crystal  case  functional  remark  ionisation energy [eV]
ScSb3Te6  sheet  HSE06  doubtful  5.38
CuAlI<sub>4</sub>  2D sheet  PW91  -  4.85
CdF<sub>2</sub>  2D sheet, +2% biaxial strain in its plane  PBE  -  8.69
ordered W<sub>0.5</sub>Mo<sub>0.5</sub>Se<sub>2</sub>  2D sheet  PBEsol  -  5.04
Sn<sub>2</sub>GeSe<sub>6</sub>  2D sheet, +3% biaxial strain in its plane  PBE  -  6.38
InS  2D sheet, +3.2% uniaxial strain in its plane, at right angles to a shortest lattice vector  LDA  -  6.49
AgInI2  sheet, +1.6% uniaxial strain along a shortest lattice vector, other dimensions held  LAK  -  5.73
InGaTe2  sheet  PBEsol  doubtful  5.38
ordered Si<sub>0.5</sub>Ge<sub>0.5</sub>SSe  2D sheet  MS2  -  6.18
ordered InSbS<sub>0.5</sub>Te<sub>2.5</sub>  2D sheet  r2SCAN+D3(BJ)  doubtful  5.59
ZrSn<sub>2</sub>S<sub>6</sub>  2D sheet, -1% biaxial strain in its plane  PBEsol  -  6.59
HgGeS<sub>2</sub>  2D sheet, on the lattice of HgGeSe2  PBEsol  doubtful  5.93
Ti<sub>2</sub>W<sub>2</sub>MoS<sub>10</sub>  2D sheet, on the lattice of Nb2W2MoS10  HSE06  -  6.51
SnS<sub>2</sub>  2D sheet, +1.5% biaxial strain in its plane  PBE+D3(BJ)  -  6.86
WSeTe  sheet  HSE06  doubtful  4.93
PbO  sheet, +3% uniaxial strain in its plane, at right angles to a shortest lattice vector  HSE06@PBE  -  5.40
ZrS<sub>2</sub>  2D sheet, +1.5% uniaxial strain along a shortest lattice vector, other dimensions held  HSE06  -  6.97
InTe  sheet  LAK  -  5.62
MoS2  sheet  HSE06  -  6.32
Sb<sub>2</sub>SeTe<sub>2</sub>  2D sheet, +1.5% biaxial strain in its plane  LDA  doubtful  5.72
WMoS2Se2  sheet  rev-vdW-DF2  -  5.61
BiSb<sub>3</sub>Se<sub>6</sub>  2D sheet, +0.75% biaxial strain in its plane  PBEsol  -  5.54
ordered Mo<sub>0.5</sub>W<sub>0.5</sub>S<sub>2</sub>  2D sheet, +1.5% biaxial strain in its plane  PBEsol  -  5.83
TiPt<sub>2</sub>S<sub>2</sub>Se<sub>4</sub>  2D sheet, -1% uniaxial strain along a shortest lattice vector  r2SCAN  doubtful  5.73